First-principles data

| Formula | Case | Functional | Remark | Result |
|---|---|---|---|---|
| beta-Ga2O3 | complex of a Ti-for-Ga substitution and an O-site vacancy, 6 O around the Ga site (mean 2.00 Å) and 3 Ga around the O site (mean 1.87 Å), M = 1 μ_B for charge +2, 0 μ_B for charge +1, charge +2 in its metastable form | HSE06 | one charge is never the lowest (negative U); the pair isn't bound at some charges; such energies were too low in their lab check | vertical photoluminescence energy for electron capture at charge +2 1.16 eV; E_abs for electron photoemission to the conduction band from q = +1 (vertical) 3.82 eV |
| amorphous gallium zinc oxide with an atomic Ga:Zn ratio of 2:1 | O atom (neighbours Ga at 1.81 Å (which has 4 O), Zn at 1.93 Å (4 O), Zn at 1.95 Å (4 O)), quenched sample no. 7, free of defects | HSE06 ΔSCF on r²SCAN geometries | not checked against measurements; a learned potential made the glass | O 1s BE shift vs. mean O BE of the defect-free film -0.99 eV |